Computed values

SiC (space group F4̄3m, No. 216), substitutional Cu on the Si site at the Si-core 90° Shockley partial, Burgers vector 1/6⟨112⟩, line along ⟨110⟩, glide plane (111), core structure: glide set, with the double-period reconstruction, one defect per 12.3 Å of line / dielectric-dependent r2SCAN hybrid on r2SCAN geometries (remark: the same calculation in r2SCAN missed its lab check in Si) / binding energy to the dislocation (positive if they attract, charge 0): 2.86 eV
GaAs (space group F4̄3m, No. 216), interstitial F atom at the Ga-type core of a perfect 60-degree dislocation, Burgers vector 1/2⟨110⟩, line along ⟨110⟩, glide plane (111), core structure: glide set, with a 5/7 ring and a single period, one defect per 16.0 Å of line / dielectric-dependent r2SCAN hybrid on r2SCAN geometries (remark: the same calculation in r2SCAN missed its lab check in Si; includes the potential of a charged line, which depends on the cell) / binding energy to the dislocation (positive if they attract, charge -1): 1.42 eV